| formula | space group | functional | result | experiment |
|---|---|---|---|---|
| monoclinic C6H12CaO12Zn | C2/c, monoclinic | r2SCAN+rVV10 | effective mass of electrons 1.60 m_e | - |
| rhombohedral Y8Ge3AsS4 | R-3m, rhombohedral | DFT-r2SCAN | plasma frequency 2.91 eV; root-mean-square Fermi velocity 6.80 ×10⁵ m/s; λ × ρ_0 40.3 ×10⁻¹⁶ Ω m²; lowest plasma frequency ω_p 2.85 eV; maximum plasma frequency 2.93 eV; resistivity scaling figure of merit ρλ for the best axis 39.2 ×10⁻¹⁶ Ω m² | - |
| trigonal Sm2O2(CN2) | P-3m1, trigonal | DFT-r2SCAN | K/G 4.93; speed of sound (longitudinal) 5.16 km s⁻¹; v_t 2.06 km s⁻¹; Debye sound velocity v_D 2.33 km s⁻¹; Debye temperature θ_D 282 K; κ_ph,min 0.85 W m-1 K-1 | - |
| rhombohedral Na2TlInCl6 | R3, rhombohedral | r2SCAN+rVV10 | effective mass of electrons 2.70 m_e | - |
| tetragonal HfNi4B4 | P42/nmc, tetragonal | DFT-r2SCAN | Bader volume averaged over Hf sites 12.2 Å³; Bader volume averaged over Ni sites 10.0 Å³; Bader volume averaged over B sites 7.9 Å³ | - |
| Cs2Mg(SeO4)2·6H2O | P21/c | DFT-r2SCAN | m_e* (DOS) 0.62 m_e; effective conduction band density of states (300 K) 1.2e+19 cm^-3; energy of the next conduction band above the lowest one 0.49 eV; hole effective mass 34 m_e; hole density-of-states effective mass 19 m_e; hole effective density of states (Nv) at 300 K 2e+21 cm^-3 | - |
| tetragonal MgCu2As2 | I4/mmm, tetragonal | DFT-r2SCAN | hyperbolic bandwidth 0.00 eV; interband ε_2 averaged over 800–2500 nm 37 | - |
| triclinic C18H33N3O5 | P1, triclinic | r2SCAN+rVV10 | valence-band separation E_v1 − E_v2 0.25 eV | - |
| Ti2MnIr2AgAl2 | P-4m2 | DFT-r2SCAN | bare Drude plasma energy 3.12 eV; first (lowest) plasmon energy 18.15 eV; fraction of incident sunlight absorbed by an opaque specimen 49 %; luminous transmittance T_lum for a 10 nm thin film 16 %; hyperbolic bandwidth 0.00 eV; interband ε_2 averaged over 800–2500 nm 23 | - |
| orthorhombic FePaF6 | Immm, orthorhombic | r2SCAN+U | energy distance to the opposite-spin VBM 1.35 eV | - |
| monoclinic LaTa3O9 | C2/m, monoclinic | DFT-r2SCAN | computed electronic band gap 2.86 eV | LaTa3O9 (perovskite): band gap = 3.87 eV |
| tetragonal La2Pd4ZnAl3 | P-4m2, tetragonal | DFT-r2SCAN | Im ε_inter at ħω = 0.5 eV 94; Im ε_inter at ħω = 0.75 eV 55; Im ε_inter at ħω = 1 eV 35; Im ε_inter at ħω = 1.25 eV 25; Im ε_inter at ħω = 1.5 eV 16; Im ε_inter at ħω = 2 eV 12 | - |